Simulation summary

DFT-r2SCAN predicts that TaW4SiB2 (I4/mcm) has a heat of formation of -0.36 eV/atom.
DFT-r2SCAN predicts that Li2Ge2O5 (#44) has a heat of formation of -1.95 eV/atom.
r²SCAN+rVV10 predicts that In3W2Se7 (#174) has a heat of formation of -0.61 eV/atom.
DFT-r2SCAN gives K3GaI6 (Cmc21) a heat of formation of -1.22 eV/atom.